According to RPBE on rescaled r2SCAN geometries, (100) cleavage with V replacing Ti atoms at the fracture plane in TiN (Fm-3m) (2.79 V per nm² or 1 per 4 primitive cells of the plane, neutral cell, cut between atomic planes 2.12 Å apart, with Ti and N outermost on both sides) (remark: not checked against measurements) has a relaxed ΔW_sep per V atom (bulk-to-surface E_seg, negative if embrittling) of 0.13 eV, a relaxed (W_sep − W_sep,pure)/W_sep,pure of 2.7 % and an energy per unit cross-sectional area to cleave into two relaxed surfaces of 2.10 J/m2.